Calculated properties

I-42d AgGaS2(103) on I-42d CuGaSe2(103), fit 2
functional: hybrid DFT (HSE06)
remark: not checked against measurements
VBM of the film relative to the substrate: -0.81 eV
CBM of the film relative to the substrate: 0.10 eV